DFT results

crystal & symmetry & system & theory & remark & relative total energy (P-6m2 phase taken as zero) [meV/atom] \\
\hline
GaSe & #194 & from an initial WZ structure & DFT-LDA & doubtful: it includes the strain energy of another functional's geometry & 240.4 \\